crystal & space group & case & method & remark & electron effective mass [m_e] \\
\hline
SrO$_4$Cl$_2$ & Ccce & two-dimensional structure, N = 2 layers & r2SCAN+D3(BJ) & - & 0.71 \\
MoTe2 & P-6m2 & sheet, 1 layer & DFT (LDA) & - & 0.52 \\
GaAl$_3$As$_2$Sb$_2$ & Cm & - & DFT (r2SCAN) & - & 0.13 \\
BrI & Cmcm & - & PBEsol+D3(BJ) & - & 0.65 \\
Ag$_2$SiSe$_3$ & Cmc2$_1$ & - & revTPSS & - & 0.13 \\
PbMn$_2$Br$_6$ & C2/m & two-dimensional structure, layer count 1 & r2SCAN+D3(BJ) & doubtful: the k-points may have missed a band edge, or a crossing of bands & 1.47 \\
InGaS$_2$ & C2/c & - & hybrid DFT (HSE06) & - & 0.29 \\
AgGaSTe & Cc & - & DFT (PBEsol) & - & 0.08 \\
Hf2SSe3 & Pmn21 & sheet, 2 layers & r2SCAN+D3(BJ) & - & 0.38 \\
AlCl3 (aluminum trichloride) & R-3 & free-standing 2D crystal, 1 ML & r2SCAN+rVV10 & - & 1.28 \\
Zn$_4$SnGe$_3$N$_8$ & P1 & - & DFT (r2SCAN) & - & 0.17 \\
CaBiBS$_4$ & C2/m & - & HISS+SOC & - & 0.44 \\
Cs3KH4S2Se2 & P1 & - & DFT (r2SCAN) & - & 0.40 \\
CdHg$_2$S$_3$ & Imm2 & - & r2SCAN+SOC & - & 0.04 \\
MgZn$_3$S$_2$TeSe & Pm & - & WC & - & 0.16 \\
CuSnSbSe3 & P21/m & - & hybrid DFT (HSE06) & - & 0.21 \\
Zn$_3$AsPO$_8$ & P1 & - & hybrid DFT (HSE06) & - & 0.40 \\
Cd$_5$S$_4$Se & I$\bar{4}$ & - & DFT (PBEsol) & - & 0.10 \\
Mg$_2$PbS$_3$ & P$\bar{3}$m1 & - & r2SCAN+D3(BJ) & - & 0.42 \\
Zn$_2$SiF$_8$ & C2/m & - & HLE17 & - & 0.60 \\
MgCd$_2$ZnTe$_4$ & Cm & - & DFT (r2SCAN) & - & 0.13 \\
Li$_2$RaGeSe$_4$ & I$\bar{4}$2m & - & DFT (r2SCAN) & - & 0.42 \\
SnPb3Se2Te2 & Imm2 & - & DFT (r2SCAN) & doubtful: the gap is so narrow that the bands may be inverted & 0.19 \\
Cd$_2$SnGeP$_2$As$_2$ & C2 & - & DFT (r2SCAN) & - & 0.04 \\